Simulation summary

[rev-vdW-DF2] AlClF adsorbed on Al-terminated NiAl(100) (remark: this method missed its lab check): formation energy referenced to solid Al and gas-phase HCl, HF and H2 = -3.97 eV
[HSE06 ΔSCF on r2SCAN geometries] cubic CdTe, Br substituting for Te (Br_Te), charge +1, atom: Te with 4 Cd at 2.80 to 2.86 Å, 4.6 Å from the defect (remark: such values missed their lab check, which had only other elements): change in tellurium 3d binding energy from its perfect-crystal value = 0.31 eV
[r2SCAN+rVV10] single Pb adatom on F-terminated Si(111) (one F per surface Si atom) (remark: this method missed its lab check on metal adatoms; the adatom is metastable, as it's lower once it enters or rearranges the surface; an idealized termination): E_ads (vs. isolated atom, negative = bound) = -1.048 eV
[hybrid DFT (HSE06)] bixbyite In2O3, C–F defect pair (C_O–F_O), charge 0, spin 1/2, about C1 symmetry, nucleus: In with 4 O at 2.11 to 2.23 Å and 1 C at 2.17 Å, 2.17 Å from the atom with the most spin (remark: this charge is never the stable one): N↑ − N↓ in the atom's Voronoi cell = 0.018 electrons, integrated s spin density inside the atomic PAW sphere = 0.003 electrons, l = 1 component of the spin population in the atom's PAW sphere = 0.012 electrons, d-projected spin magnetization within the atom's PAW sphere = 0.006 electrons
[LAK on r2SCAN geometries] a-GaZnO (Ga:Zn = 1:5), Zn atom (bonded to 4 O; to 5 O without the defect; 2.37 Å from the defect) at an O vacancy (charge +2; the missing O was bonded to 1 Ga and 3 Zn; nearest metals Zn at 2.3 Å, Zn at 2.4 Å, Zn at 2.5 Å, Ga at 3.1 Å and Zn at 3.4 Å) (remark: such values missed their lab check; a learned potential made the glass; includes a lasting rearrangement of the glass): ⁶⁷Zn NQCC (C_Q) = 20.2 MHz
[r2SCAN+rVV10] α-cristobalite SiO2(101) surface with 4.9 single silanol groups per nm², band of the Si-O stretch of O bonded to Mg and Si (one mode per cell) at the reacting site after the step Mg-O-H* + HfCl4 → Mg-O-HfCl3* + HCl (earlier: MgCp2 binds at O-H and loses Cp as CpH, then H2O replaces the grafted group's Cp with OH, releasing CpH), cell covering 1.6 square nanometres (remark: such values missed their lab check in r2SCAN+rVV10; the product may have lower forms): ω_harm = 1109 1/cm, harmonic frequency ω of the deuterated analog (D for H) = 1109 1/cm
[DFT (PBEsol)] Zn_6 on graphene, without surface reaction (remark: the same calculation in r2SCAN+rVV10 missed its lab check; a larger cell may hold a lower, longer shape): relative energy of the upright or heaped isomer with respect to the flat-lying isomer = -0.34 eV
[rev-vdW-DF2] Hf(N(CH3)2)3Cp adsorbed on Si-terminated HfSi(210) (axes b < c < a) (remark: this method missed its lab check on binding energies): Gibbs adsorption energy within the harmonic approximation at 200 °C and 10 Pa = 0.06 eV, Gibbs adsorption energy within the harmonic approximation at 300 °C and 10 Pa = 0.40 eV, Gibbs adsorption energy within the harmonic approximation at 400 °C and 10 Pa = 0.74 eV
[DD-r2SCAN] HfO4Zr in #7, Ga–N defect pair (Ga_Hf–N_O), ordered alloy, lowest-energy configuration for each charge state (remark: not checked against measurements): lowest principal value of the elastic dipole tensor for q = -2, EF = E_VBM (positive = expansive) = -2.2 eV, second-largest principal value of the elastic dipole tensor Pij at q = -2 with the Fermi level at the valence band edge (positive sign for expansion) = 4.3 eV, P1 in the -2 charge state for EF = Ev (elastic dipole principal values ordered P1 ≥ P2 ≥ P3, positive for dilatation of the crystal) = 10.4 eV
[rev-vdW-DF2] Si2H6 adsorbed on (100)-oriented, Co/Si-terminated CoSi after prior adsorption of 8.5 Cl atoms per nm², 1.17 nm² of surface per periodic cell (remark: the surface itself rearranges; it may split as it lands): longest intra-adsorbate Si-H bond length = 1.50 Å, Si–Si bond distance in the adsorbate = 2.35 Å
[PBEsol ΔSCF on r2SCAN+rVV10 geometries] TiN(111), with a full layer of NH in the places of the next N, C atom (bonded to 2 H, C and Al; one of 3 alike) of intact adsorbed AlEt3, coverage 1.08 per nm² (remark: its lab check passed, but had no case like this; an idealized termination; the hole is probably overscreened in this small cell): EB(C 1s) (EF = 0, calibrated to one experimental line) = 283.84 eV
[harmonic transition-state theory on optB88-vdW//rev-vdW-DF2] H2* → 2 H* on Al-terminated Al3Ta(110) with 6.5 I atoms per nm² preadsorbed, 1.4 nm² of surface per periodic cell (remark: the same calculation in rev-vdW-DF2 missed its lab check on clean surfaces' barriers; the surface itself rearranges; the layer rearranges into a lower form than its reference; the layer has a lower arrangement that the search missed; the layer rearranges into a higher form than its reference, and a lower one may exist; the saddle is mainly another motion than the bond's breaking): 300 °C reverse rate constant per site at unit coverages, log10(k/s⁻¹) = 4.4
[DFT (r2SCAN)] amorphous InGaZnO_x (In/Ga/Zn molar ratio 1/2/1), O atom (bonded to 1 In, 1 Ga and 1 Zn; 3.30 Å from the defect) at interstitial H (charge -1; as a hydroxyl; nearest metals Ga at 2.3 Å, Ga at 2.4 Å, In at 2.5 Å, Ga at 2.6 Å and In at 2.9 Å) (remark: such values missed their lab check; a learned potential made the glass; metals trap two of the electrons, and in HSE06 such forms are almost never as stable as charge +1; includes a lasting rearrangement of the glass): C_Q (e²qQ/h) of ¹⁷O = 5.72 MHz, EFG tensor asymmetry = 0.43
[HSE06 (relaxed in HSE06)] substitutional Cl at the O site in low-density amorphous InGaZnO4 (ρ = 5.53 g/cm³), site mean (remark: a learned potential made the glass; not checked against measurements; a lower hop is often missed; one hop doesn't show how mobile it is; the sites that gave a value needn't be typical): lowest single-hop migration barrier of Cl, charge +1 = 0.96 eV
[rev-vdW-DF2 on r2SCAN+rVV10 geometries] non-crystalline Zn2SiO4, reaction Si-O + NH3 → Si-NH2 + H-O of one molecule with one Si-O bond, local environment of one typical 1.61 Å bond: 4 O around the attacked Si, 1 Si and 2 Zn around the leaving O, whose remaining bonds make 108° and 143° with that bond (remark: barely checked against measurements; a learned potential made the glass; other bonds change too; probably about 0.2 eV too low, to judge by coupled cluster on molecules; the search is unsure in glasses with a metal; includes the molecule's move from another atom, where it may react more easily; the attacked bond doesn't fully break): activation energy Ea from the lowest-energy pre-reaction state at the bond = 1.61 eV
[r2SCAN molecular dynamics] AlAs in F-43m, recoiling Al atom, bonded to 4 As, 144-atom cell at 0 K, kicked along [-1 0.15 0.55], 46° from pointing at a bonded neighbour, on a line that passes 1.1 Å from the As atom 4.6 Å ahead, one trajectory after a recoil of 29.7 eV: kinetic energy of the primary knock-on atom at 35.93 fs = 6.07 eV, kinetic energy of the primary knock-on atom at 54.4 fs = 5.14 eV, kinetic energy of the primary knock-on atom at 81.89 fs = 0.69 eV, kinetic energy of the primary knock-on atom at 123.24 fs = 1.27 eV, kinetic energy of the primary knock-on atom at 180.58 fs = 1.63 eV, kinetic energy of the primary knock-on atom at 271.24 fs = 0.39 eV
[DFT (r2SCAN)] amorphous InGaZnO_x (In/Ga/Zn molar ratio 1/1/2), O atom (bonded to 2 In and 2 Zn at 2.01 to 2.18 Å), quenched structure 8, no defects (remark: such values missed their lab check; a learned potential made the glass): C_Q (e²qQ/h) of ¹⁷O = -4.22 MHz, EFG tensor asymmetry = 0.65
[r2SCAN+rVV10] polar orthorhombic (Pca21) ZrO2 with Y on 3.12% of the cation sites and Cl on 1.56% of the anion sites, stress-free, one quasi-random Zr31YO63Cl cell: mean Y charge state from Bader partitioning, positive for electron loss = 2.26 e, mean Zr charge state from Bader partitioning, positive for electron loss = 2.68 e, mean O charge state from Bader partitioning, positive for electron loss = -1.35 e, mean Cl charge state from Bader partitioning, positive for electron loss = -0.69 e
[DFT (r2SCAN)] a-GaZnO (Ga:Zn = 5:1), O atom (bonded to 2 Ga and 1 Zn at 1.82 to 1.97 Å) (the higher in coupling of 2 such), quenched structure 4, no defects (remark: such values missed their lab check; a learned potential made the glass): C_Q (e²qQ/h) of ¹⁷O = 5.80 MHz, EFG tensor asymmetry = 0.39
[DFT (r2SCAN)] monolayer of MoS2, then modified (S replaced by F: 1.4 per nm²), recoil ejection of F from the surface, kick along the outward normal to the F atom, which has 3 F-Mo bonds to the surface and lies 0.27 Å below the highest atom, 1.40 nm² cell at 0 K (remark: not checked against measurements): unrelaxed removal energy of neutral F (all atoms fixed) = 4.54 eV
[transition-state theory on r2SCAN+rVV10] H-terminated 4H-SiC(11-20), reaction AlCH3(g) + H* → AlH(CH3)* (insertion in a surface bond) at a surface Si atom, calculated in a cell of 1.07 square nanometers (remark: not checked against measurements): log_10 r for barrier crossing from the gas phase (r in s⁻¹ per unoccupied site, p = 1 Torr, T = 1100 °C) = 0.7, log_10 r for barrier crossing from the gas phase (r in s⁻¹ per unoccupied site, p = 1 Torr, T = 1350 °C) = 1.1, log_10 r for barrier crossing from the gas phase (r in s⁻¹ per unoccupied site, p = 1 Torr, T = 1600 °C) = 1.5, base-10 log of the elementary-step rate constant, in s⁻¹, from the adsorbed initial state at 1100 °C = 8.3
[hybrid DFT (HSE06)] AlAs8Ga7 in #216, H at an interstitial site (H_i), ordered compound, μi set to the pure elements (remark: a lower state may be missing; not checked against measurements): formation energy with the Fermi level at midgap = 1.40 eV, defect charge state q (EF at midgap) = 1 e, defect formation energy of the +1 charge state for EF at the valence band edge = 0.66 eV, defect formation energy of the -1 charge state for EF at the valence band edge = 2.35 eV
[DFT (r2SCAN)] interstitial O near SiO2 on the (0001)/(000-1) faces of 4H-SiC, model 3, 0.3 Å into the 4H-SiC from interface 1, the Si face, (0001), of 4H-SiC against SiO2, bonded to 2 Si at charge 0, bonded to 2 Si at charge -2 (remark: one site in one model; the defect moves or rebonds away from this site; its depth differs with its charge; the same calculation in HSE06 missed its lab check): effective correlation energy U for defect charge q = -1 = -0.42 eV
[hybrid DFT (HSE06)] a Ga vacancy near the interface of pseudomorphic Al0.5Ga0.5N on GaN(0001), 6.2 Å into the GaN from interface 1, the Ga face, (0001), of GaN against Al0.5Ga0.5N, at a site bonded to 4 N (remark: one site in one model; this method missed its lab check): thermodynamic charge transition level ε(-1/-2) referenced to the Al0.5Ga0.5N valence band maximum = 2.29 eV, EC − Et (-1/-2, Al0.5Ga0.5N) = 1.86 eV, thermodynamic charge transition level ε(-2/-3) referenced to the GaN valence band maximum = 2.23 eV, EC − Et (-2/-3, GaN) = 0.98 eV, thermodynamic charge transition level ε(-2/-3) referenced to the Al0.5Ga0.5N valence band maximum = 2.70 eV, EC − Et (-2/-3, Al0.5Ga0.5N) = 1.45 eV